{"compound": "TlFe₂S₂", "space_group": "Cmcm", "method": "r2SCAN", "remark": "the magnetic order is undecided", "net moment [μB per atom]": 0.00}